1. bare GaN(10-10) surface, ordered monolayer of the sulfonic acid C12H26O3S (R-SO3H → RSO3* + H*, R = dodecyl, H* on a surface anion), molecules packed at 4.06 per nm², 2 to a cell: optB88-vdW on rev-vdW-DF2 geometries (remark: this kind of calculation missed its lab check; such changes were mostly too negative) Φ<sub>coated</sub> − Φ<sub>uncoated</sub> (step in E<sub>vac</sub> at zero band bending) -0.09 eV
2. amorphous InGaZnO4 (cooled at 3 K/ps), O atom (bonded to 2 Ga and 1 Zn; 3.91 Å from the defect) at interstitial H (charge -1; as a hydroxyl; nearest metals Zn at 2.5 Å, In at 2.5 Å, Zn at 2.5 Å, In at 2.6 Å and Zn at 2.6 Å): LAK on r2SCAN geometries (remark: such values missed their lab check; a learned potential made the glass; it may ionize in a larger cell; metals trap two of the electrons, and in HSE06 such forms are almost never as stable as charge +1; includes a lasting rearrangement of the glass; the sign means little, as η is near 1) NQCC C_Q for ¹⁷O 4.48 MHz
3. α-alumina, Fe interstitial defect (Fe<sub>i</sub>), charge state +3, 1 unpaired electron, free-carrier scattering neglected, defect concentration 1 × 10²⁰ cm⁻³: PBEsol (partly with r2SCAN force constants) + T-matrix and Boltzmann transport (remark: the same calculation in r2SCAN missed its lab check on dopants that give free carriers; the defect's scattering is probably a little low; leaves out scattering by the defect's spin or reorientation; sensitive to a small gap between the defect's levels) average rate of phonon scattering by defects at 2 THz 3.2 ns⁻¹, average rate of phonon scattering by defects at 3 THz 17 ns⁻¹, average rate of phonon scattering by defects at 4 THz 58 ns⁻¹, average rate of phonon scattering by defects at 6 THz 300 ns⁻¹, average rate of phonon scattering by defects at 8 THz 220 ns⁻¹, average rate of phonon scattering by defects at 12 THz 240 ns⁻¹
4. c-silicon, Te–F defect pair (Te<sub>Si</sub>–F<sub>i</sub>), charge 0, spin 1/2, about C3v symmetry, nucleus: Te with 4 Si at 2.61 to 2.90 Å, part of the defect, 2.61 Å from the atom with the most spin: DD-PBE0 on HSE06 geometries (remark: the cell is far too small for this state; sensitive to the k-mesh; the isotropic part lacks core polarization) isotropic hyperfine constant a<sub>iso</sub> of tellurium-125 -1554 MHz, anisotropic ¹²⁵Te hyperfine constant b (A∥ = a + 2b) -34.3 MHz
5. first-TS structure for aqueous H<sub>2</sub>O<sub>2</sub> etching of the Zr-O bond in Zr(OH)F<sub>2</sub>-OZr(OH)<sub>3</sub>, modelling ZrO<sub>2</sub>, with the O-O bond of H<sub>2</sub>O<sub>2</sub> intact, 3 further explicit waters, etchant at 1 mol/L, a path on which the metal first binds the new group; at this point: Zr-O forms: B3LYP-D4/C-PCM distance between the central Zr and the leaving O 1.954 Å, imaginary-mode frequency ν<sub>i</sub> (magnitude) 83 cm^-1, interatomic distance r(Zr-O) for the developing bond 2.966 Å, angle between the forming bond and the leaving-group bond 71 deg
6. reaction TaCp2* + H* → Ta(Cp)* + CpH* on N-terminated ε-TaN(10-11): r2SCAN+rVV10//rev-vdW-DF2 (remark: the same calculation in rev-vdW-DF2 missed its lab check; the barrier may be far too high, as the path may not begin at the reactant's lowest pose) energy barrier measured from the isolated adsorbed reactants 3.46 eV
7. fluorinated monoclinic HfO2(001), with 7.6 bridging F per nm², O atom (bonded to C, and to Hf of the surface; accepting an H bond from O) of intact adsorbed hexafluoroacetylacetone (enol), coverage 0.95 per nm²: PBEsol ΔSCF on r2SCAN+rVV10 geometries (remark: its lab check passed, but had no case like this; one of several forms of this termination; the surface is metastable, as it has a lower form; at best metastable, as a reacted form is lower) O 1s BE (vs. E<sub>vac</sub> of the adsorbate-free surface, one-point calibration to experiment) 537.36 eV, XPS chemical shift of O 1s from the substrate component 0.84 eV
8. an interstitial O2 molecule in amorphous Ga-Zn oxide (Ga:Zn = 5:1), Fermi level at the conduction band minimum, against O2 gas: DFT-r2SCAN (remark: a learned potential made the glass; not checked against measurements, and a related check on crystals missed; without dispersion) standard deviation σ of ΔE<sub>f</sub>(q = 0) over sites adjoining voids 0.26 eV, standard deviation σ of ΔE<sub>f</sub>(q = -1) over sites adjoining voids 0.37 eV, standard deviation σ of ΔE<sub>f</sub>(q = -2) over sites adjoining voids 0.30 eV